the reaction CH3C(CH2)NC(CH3)NCH(CH2)CH2* → CH2CH(CH2)NC(CH3)NC(CH2)CH2* + H* on Al-terminated NiAl(100) by harmonic transition-state theory on RPBE//rev-vdW-DF2 => log10 of the rate constant of the forward reaction in s⁻¹ at 200 °C 8.1, log10 of the rate constant of the forward reaction in s⁻¹ at 300 °C 9.0, log10 of the rate constant of the forward reaction in s⁻¹ at 400 °C 9.6, log10 of the reverse rate constant in s⁻¹ at 300 °C, per site at unit coverages 3.5
splitting of surface-bound SiH3CH3 into surface-bound SiH2CH3 and one hydrogen adatom on the silicon/titanium-terminated (131) face of C54 TiSi2 (a-axis shortest, c-axis longest) by harmonic transition-state theory on RPBE//rev-vdW-DF2 => log10 of the rate constant of the forward reaction in s⁻¹ at 200 °C 12.1, log10 of the rate constant of the forward reaction in s⁻¹ at 300 °C 12.2, log10 of the rate constant of the forward reaction in s⁻¹ at 400 °C 12.2, log10 of the reverse rate constant in s⁻¹ at 300 °C, per site at unit coverages 7.2, base-10 logarithm of the reactive sticking coefficient at 300 °C -1.1
the reaction SiHCl3* → SiCl3* + H* on Si-terminated MnP-type RhSi(011) (axes b < a < c) precovered with 3.8 PF3 per nm², 1.58 nm² cell by harmonic transition-state theory on RPBE//rev-vdW-DF2 (remark: may be too fast, as any rise to the separated fragments isn't counted; the reactant is unbound in this method, so this means little) => log10 of the rate constant of the forward reaction in s⁻¹ at 200 °C -0.4, log10 of the rate constant of the forward reaction in s⁻¹ at 300 °C 1.6, log10 of the rate constant of the forward reaction in s⁻¹ at 400 °C 3.1
NH3(ads) → NH2(ads) + H(ads) on Ir(211) at a F precoverage of 14.6 nm⁻², supercell area of 1.09 nm² by harmonic transition-state theory on rev-vdW-DF2 (remark: this method missed its lab check on clean surfaces' barriers; the layer has a lower arrangement that the search missed; the barrier may be too high, as the path starts above the reactants' lowest state; the surface itself rearranges; the layer rearranges into a higher form than its reference, and a lower one may exist) => log10 of the rate constant of the forward reaction in s⁻¹ at 200 °C -19.8, log10 of the rate constant of the forward reaction in s⁻¹ at 300 °C -14.0, log10 of the rate constant of the forward reaction in s⁻¹ at 400 °C -10.0, log10 of the probability of reaction per impinging gas molecule at 300 °C, provided the layer does not block it -7.4
the reaction Cu(CF3C(O)CC(CF3)O)* → Cu* + CF3C(O)CC(CF3)O* on Al/Cu-terminated θ-CuAl2(101) by harmonic transition-state theory on rev-vdW-DF2 (remark: this method missed its lab check on barriers; an earlier saddle may be higher) => log10 of the rate constant of the forward reaction in s⁻¹ at 200 °C 8.6, log10 of the rate constant of the forward reaction in s⁻¹ at 300 °C 9.3, log10 of the rate constant of the forward reaction in s⁻¹ at 400 °C 9.7, log10 of the reverse rate constant in s⁻¹ at 300 °C, per site at unit coverages 7.7
reaction Al(N(CH3)3)* → Al* + N(CH3)3* on Al-terminated D023-ZrAl3(110) by harmonic transition-state theory on RPBE//rev-vdW-DF2 => log10 of the rate constant of the forward reaction in s⁻¹ at 200 °C 10.2, log10 of the rate constant of the forward reaction in s⁻¹ at 300 °C 10.7, log10 of the rate constant of the forward reaction in s⁻¹ at 400 °C 11.1, log10 of the reverse rate constant in s⁻¹ at 300 °C, per site at unit coverages 9.2
bond scission Ni(CH2CHCH2)2* → Ni(CH2CHCH2)(CH2CHCH)* + H* on the δ-Ni2Si(100) slab (b < a < c) terminated in Ni and precovered with 22.9 Ni per nm², supercell area of 1.05 nm² by harmonic transition-state theory on RPBE//rev-vdW-DF2 (remark: close to its periodic image, so may depend on the cell's size; an adsorbed state may be short-lived; the program warned about an electronic state; may be too fast, as any rise to the separated fragments isn't counted) => log10 of the rate constant of the forward reaction in s⁻¹ at 200 °C 6.9, log10 of the rate constant of the forward reaction in s⁻¹ at 300 °C 7.9, log10 of the rate constant of the forward reaction in s⁻¹ at 400 °C 8.6
the reaction MoO2Br2* + H* → MoO2Br* + HBr* on Mo/Si-terminated tetragonal MoSi2(110) by harmonic transition-state theory on RPBE//rev-vdW-DF2 (remark: the saddle is mainly another motion than the bond's breaking) => log10 of the forward rate constant in s⁻¹ at 200 °C, per site at unit coverages 1.1, log10 of the forward rate constant in s⁻¹ at 300 °C, per site at unit coverages 3.4, log10 of the forward rate constant in s⁻¹ at 400 °C, per site at unit coverages 5.1, log10 of the reverse rate constant in s⁻¹ at 300 °C, per site at unit coverages 12.3
reaction Ru(cymene)(chd)* → Ru(cyclo[CH2CHCHCHCHCH])(cymene)* + H* on Ru(10-15) precovered with 0.6 cymene per nm², 1.69 nm² cell, chd: 1,3-cyclohexadiene, cymene: p-cymene by harmonic transition-state theory on optB88-vdW//rev-vdW-DF2 (remark: the same calculation in rev-vdW-DF2 missed its lab check on clean surfaces' barriers; an adsorbate's ring lies on the surface, and has nearly left its metal; it may split as it lands; the barrier may be far too high, as the path may not begin at the reactant's lowest pose; the layer rearranges into a higher form than its reference, and a lower one may exist; the search may have missed a lower arrangement of the layer; may be too fast, as any rise to the separated fragments isn't counted) => log10 of the rate constant of the forward reaction in s⁻¹ at 200 °C 7.0, log10 of the rate constant of the forward reaction in s⁻¹ at 300 °C 8.1, log10 of the rate constant of the forward reaction in s⁻¹ at 400 °C 8.9
the reaction Zn(C2H5)F* → Zn(C2H5)* + F* on Pt(111) by harmonic transition-state theory on rev-vdW-DF2 (remark: this method missed its lab check on barriers) => log10 of the rate constant of the forward reaction in s⁻¹ at 200 °C 8.9, log10 of the rate constant of the forward reaction in s⁻¹ at 300 °C 9.6, log10 of the rate constant of the forward reaction in s⁻¹ at 400 °C 10.0, log10 of the reverse rate constant in s⁻¹ at 300 °C, per site at unit coverages 12.1, base-10 logarithm of the reactive sticking coefficient at 300 °C 0.0
SiH3N(CH3)2(ads) → SiH2N(CH3)2(ads) + H(ads) on tetragonal WSi2(112) (Si termination, Si precoverage 14.5 nm⁻²), supercell area of 1.24 nm² by harmonic transition-state theory on rev-vdW-DF2 (remark: this method missed its lab check on clean surfaces' barriers; the search may have missed a lower arrangement of the layer; may be too fast, as any rise to the separated fragments isn't counted) => log10 of the rate constant of the forward reaction in s⁻¹ at 200 °C 5.5, log10 of the rate constant of the forward reaction in s⁻¹ at 300 °C 6.8, log10 of the rate constant of the forward reaction in s⁻¹ at 400 °C 7.6, base-10 logarithm of the reactive sticking coefficient at 300 °C -2.0
H2O* + I* -> HI* + OH* step on the Si-terminated Mo5Si3(110) slab by harmonic transition-state theory on rev-vdW-DF2 (remark: this method missed its lab check on barriers) => log10 of the forward rate constant in s⁻¹ at 200 °C, per site at unit coverages 2.0, log10 of the forward rate constant in s⁻¹ at 300 °C, per site at unit coverages 3.8, log10 of the forward rate constant in s⁻¹ at 400 °C, per site at unit coverages 5.1, log10 of the reverse rate constant in s⁻¹ at 300 °C, per site at unit coverages 11.7
CHCHCCO* → CHCHC* + CO* on Rh(100) by harmonic transition-state theory on optB88-vdW//rev-vdW-DF2 (remark: the same calculation in rev-vdW-DF2 missed its lab check on barriers) => log10 of the rate constant of the forward reaction in s⁻¹ at 200 °C 7.9, log10 of the rate constant of the forward reaction in s⁻¹ at 300 °C 8.8, log10 of the rate constant of the forward reaction in s⁻¹ at 400 °C 9.5, log10 of the reverse rate constant in s⁻¹ at 300 °C, per site at unit coverages 3.3
the reaction CH2NH2* → CH2NH* + H* on Ni/Si-terminated NiSi(010) (axes b < a < c) by harmonic transition-state theory on r²SCAN+rVV10//rev-vdW-DF2 (remark: the same calculation in rev-vdW-DF2 missed its lab check on barriers) => log10 of the rate constant of the forward reaction in s⁻¹ at 200 °C 4.9, log10 of the rate constant of the forward reaction in s⁻¹ at 300 °C 6.3, log10 of the rate constant of the forward reaction in s⁻¹ at 400 °C 7.3, log10 of the reverse rate constant in s⁻¹ at 300 °C, per site at unit coverages 2.4
splitting of Hf(NH)Cl2* into HfCl2* + NH* on the mixed hafnium/nitrogen-terminated HfN(100) surface by harmonic transition-state theory on rev-vdW-DF2 (remark: this method missed its lab check on barriers) => log10 of the rate constant of the forward reaction in s⁻¹ at 200 °C -8.0, log10 of the rate constant of the forward reaction in s⁻¹ at 300 °C -4.3, log10 of the rate constant of the forward reaction in s⁻¹ at 400 °C -1.7, log10 of the reverse rate constant in s⁻¹ at 300 °C, per site at unit coverages 7.7
SiH3CH3* → SiH2CH3* + H* over Si-terminated NiSi2(111) in the presence of 7.8 CO per nm², supercell area of 1.15 nm² by harmonic transition-state theory on optB88-vdW//rev-vdW-DF2 (remark: the same calculation in rev-vdW-DF2 missed its lab check on clean surfaces' barriers; an adsorbed state may be short-lived; the layer has a lower arrangement that the search missed; the surface itself rearranges; the layer is metastable) => log10 of the rate constant of the forward reaction in s⁻¹ at 200 °C 6.1, log10 of the rate constant of the forward reaction in s⁻¹ at 300 °C 7.0, log10 of the rate constant of the forward reaction in s⁻¹ at 400 °C 7.6
Ta(NH)Cl4* → TaCl4* + NH* on the N-terminated ε-TaN(10-11) surface by harmonic transition-state theory on rev-vdW-DF2 (remark: this method missed its lab check on barriers; a bond is so stretched that an adsorbate may be little more than its pieces; the saddle has no imaginary mode on a rigid slab; the barrier may be too low, as DFT didn't follow the whole path) => log10 of the rate constant of the forward reaction in s⁻¹ at 200 °C 3.4, log10 of the rate constant of the forward reaction in s⁻¹ at 300 °C 4.9, log10 of the rate constant of the forward reaction in s⁻¹ at 400 °C 6.0
reaction Cu(CF2C(O)CHC(CF3)O)(hfac)* → Cu(CF2C(O)CHC(CF3)O)* + hfac* on Al/Cu-terminated η2-CuAl(001) (axes b < c < a), hfac: hexafluoroacetylacetonate by harmonic transition-state theory on rev-vdW-DF2 (remark: this method missed its lab check on barriers; only an estimate, as no saddle converged; further bonds break past the saddle) => log10 of the rate constant of the forward reaction in s⁻¹ at 200 °C 9.0, log10 of the rate constant of the forward reaction in s⁻¹ at 300 °C 9.7, log10 of the rate constant of the forward reaction in s⁻¹ at 400 °C 10.2, log10 of the reverse rate constant in s⁻¹ at 300 °C, per site at unit coverages 4.0
reaction Mo(N(CH3)2)4* → Mo(CH3NCH2)(N(CH3)2)3* + H* on Mo(110) precovered with 5.7 CH3 per nm², supercell area of 1.75 nm² by harmonic transition-state theory on rev-vdW-DF2 (remark: this method missed its lab check on clean surfaces' barriers; may be too fast, as any rise to the separated fragments isn't counted) => log10 of the rate constant of the forward reaction in s⁻¹ at 200 °C 10.4, log10 of the rate constant of the forward reaction in s⁻¹ at 300 °C 10.7, log10 of the rate constant of the forward reaction in s⁻¹ at 400 °C 11.0
MoNBr* + H* → MoN* + HBr* on the Mo/N-terminated β-Mo2N(001) surface by harmonic transition-state theory on r²SCAN+rVV10//rev-vdW-DF2 (remark: the same calculation in rev-vdW-DF2 missed its lab check on barriers; the path's real top is probably higher; only an estimate, as no saddle converged) => log10 of the forward rate constant in s⁻¹ at 200 °C, per site at unit coverages -17.1, log10 of the forward rate constant in s⁻¹ at 300 °C, per site at unit coverages -11.6, log10 of the forward rate constant in s⁻¹ at 400 °C, per site at unit coverages -7.8
the reaction H2* → 2 H* on Al/Ir-terminated IrAl(110) precovered with 3.9 Al per nm², 1.02 nm² cell by harmonic transition-state theory on optB88-vdW//rev-vdW-DF2 (remark: the same calculation in rev-vdW-DF2 missed its lab check on clean surfaces' barriers) => log10 of the rate constant of the forward reaction in s⁻¹ at 200 °C -2.1, log10 of the rate constant of the forward reaction in s⁻¹ at 300 °C 0.0, log10 of the rate constant of the forward reaction in s⁻¹ at 400 °C 1.4, log10 of the reverse rate constant in s⁻¹ at 300 °C, per site at unit coverages -8.2, base-10 logarithm of the reactive sticking coefficient at 300 °C -11.7
AlH2(Me-amd)* → AlH2* + Me-amd* on RuAl(110) (Al/Ru termination), Me-amd: N,N'-dimethylacetamidinate by harmonic transition-state theory on r²SCAN+rVV10//rev-vdW-DF2 (remark: the same calculation in rev-vdW-DF2 missed its lab check on barriers; only an estimate, as no saddle converged; the slab's lower magnetic state isn't used; further bonds break past the saddle) => log10 of the rate constant of the forward reaction in s⁻¹ at 200 °C -6.3, log10 of the rate constant of the forward reaction in s⁻¹ at 300 °C -3.5, log10 of the rate constant of the forward reaction in s⁻¹ at 400 °C -1.5, log10 of the reverse rate constant in s⁻¹ at 300 °C, per site at unit coverages 6.4, base-10 logarithm of the reactive sticking coefficient at 300 °C 0.0
Al(CH2CHCH2)Cl_ads → Al(CH2CHCH2)_ads + Cl_ads on aluminum-terminated Ni2Al3(10-11) by harmonic transition-state theory on rev-vdW-DF2 (remark: this method missed its lab check on barriers) => log10 of the rate constant of the forward reaction in s⁻¹ at 200 °C 10.4, log10 of the rate constant of the forward reaction in s⁻¹ at 300 °C 10.8, log10 of the rate constant of the forward reaction in s⁻¹ at 400 °C 11.0, log10 of the reverse rate constant in s⁻¹ at 300 °C, per site at unit coverages 10.3
the reaction HN(CH3)2* → N(CH3)2* + H* on Al-terminated γ-TiAl(110) precovered with 8.8 C per nm², 1.37 nm² cell by harmonic transition-state theory on r²SCAN+rVV10//rev-vdW-DF2 (remark: the same calculation in rev-vdW-DF2 missed its lab check on clean surfaces' barriers; the surface itself rearranges; the layer rearranges into a lower form than its reference; the layer has a lower arrangement that the search missed; counts from the reactant's rearranged layer; may include a further rebuilding of the surface; the layer is metastable; the slab's lower magnetic state isn't used) => log10 of the rate constant of the forward reaction in s⁻¹ at 200 °C 10.1, log10 of the rate constant of the forward reaction in s⁻¹ at 300 °C 10.6, log10 of the rate constant of the forward reaction in s⁻¹ at 400 °C 11.0